DFT results

Formula; Symmetry; Theory; Result
pseudo-hollandite Cr5TlS8; -; DFT (r2SCAN); VB1–VB2 splitting in the spin channel of the VBM 0.22 eV
Cr-Al compound Cr5Al; Cmmm; DFT (r2SCAN); VB1–VB2 splitting in the spin channel of the VBM 0.00 eV
BaCr10O15; Cmce; r2SCAN+U; VB1–VB2 splitting in the spin channel of the VBM 0.00 eV
potassium palladium scandium oxide K3PdSc2O6; C2/m; DFT (r2SCAN); VB1–VB2 splitting in the spin channel of the VBM 0.75 eV
NH4NaNi3(P2O7)2·2H2O; C2/c; r2SCAN+U; VB1–VB2 splitting in the spin channel of the VBM 0.06 eV
cesium manganese rhodium sulfide Cs2MnRhS4; C2/c; r2SCAN+rVV10; VB1–VB2 splitting in the spin channel of the VBM 0.00 eV
ZnMnS2; R3m; DFT (r2SCAN); VB1–VB2 splitting in the spin channel of the VBM 0.18 eV
Rb2KEuF6; P21/c; DFT (r2SCAN); "VB1–VB2 splitting in the spin channel of the VBM 0.00 eV; absolute VBM↑–VBM↓ separation 2.01 eV"
barium manganese thorium oxide Ba4Mn3ThO12; R-3m; r2SCAN+U; VB1–VB2 splitting in the spin channel of the VBM 0.05 eV
strontium uranium oxide Sr2UO4; Pbam; r2SCAN+U; VB1–VB2 splitting in the spin channel of the VBM 0.00 eV
AgPtH2Cl8; C2/m; r2SCAN+rVV10; VB1–VB2 splitting in the spin channel of the VBM 0.15 eV
barium thulium copper oxide BaTm2CuO5; Pnma; DFT (r2SCAN); VB1–VB2 splitting in the spin channel of the VBM 0.00 eV
V2MgBa2Si4O14; P1; r2SCAN+U; "VB1–VB2 splitting in the spin channel of the VBM 0.44 eV; absolute VBM↑–VBM↓ separation 2.65 eV"
Rb4EuBr6; R-3c; r2SCAN+rVV10; VB1–VB2 splitting in the spin channel of the VBM 0.00 eV
lithium osmate; R-3c; DFT (r2SCAN); VB1–VB2 splitting in the spin channel of the VBM 0.19 eV
MnBeSi2O6; C2/c; r2SCAN+U; VB1–VB2 splitting in the spin channel of the VBM 0.00 eV
cerium yttrium palladium selenide CeYPdSe3; Cmcm; DFT (r2SCAN); VB1–VB2 splitting in the spin channel of the VBM 0.13 eV
K2MnF5·H2O; P2_1/m; r2SCAN+U; VB1–VB2 splitting in the spin channel of the VBM 1.48 eV
lithium hafnium iridium oxide Li4HfIrO6; C2; DFT (r2SCAN); VB1–VB2 splitting in the spin channel of the VBM 0.22 eV
CeTiSbO6; P312; r2SCAN+U; "VB1–VB2 splitting in the spin channel of the VBM 2.71 eV; absolute VBM↑–VBM↓ separation 2.73 eV"
cesium plutonium tin fluoride CsPuSnF6; P1; DFT (r2SCAN); "VB1–VB2 splitting in the spin channel of the VBM 0.16 eV; absolute VBM↑–VBM↓ separation 2.53 eV"
zirconium vanadium oxide Zr9VO20; P1; r2SCAN+U; "VB1–VB2 splitting in the spin channel of the VBM 0.82 eV; absolute VBM↑–VBM↓ separation 0.86 eV"
actinium titanium vanadium oxide Ac2TiVO6; P2_1/c; r2SCAN+U; VB1–VB2 splitting in the spin channel of the VBM 0.10 eV
Fr2AgCoF6; Immm; r2SCAN+U; VB1–VB2 splitting in the spin channel of the VBM 0.01 eV
lithium molybdate(IV); C2/m; r2SCAN+U; VB1–VB2 splitting in the spin channel of the VBM 0.00 eV
rubidium gadolinium sulfide RbGdS2; R-3m; r2SCAN+rVV10; VB1–VB2 splitting in the spin channel of the VBM 0.00 eV
UNa3Ge2Se6; C2/m; r2SCAN+rVV10; VB1–VB2 splitting in the spin channel of the VBM 0.00 eV
gadolinium yttrium oxide GdYO3; Pnma; DFT (r2SCAN); VB1–VB2 splitting in the spin channel of the VBM 0.00 eV
bismuth tungsten oxide Bi3WO7; C2; r2SCAN+U; VB1–VB2 splitting in the spin channel of the VBM 0.11 eV
strontium cadmium cobalt fluoride SrCdCoF6; P-31c; r2SCAN+U; "VB1–VB2 splitting in the spin channel of the VBM 0.00 eV; absolute VBM↑–VBM↓ separation 0.86 eV"
CrKP2Se3S4; C2; r2SCAN+rVV10; VB1–VB2 splitting in the spin channel of the VBM 0.14 eV
cadmium protactinium plutonium oxide CdPaPuO6; P4_2nm; DFT (r2SCAN); VB1–VB2 splitting in the spin channel of the VBM 0.00 eV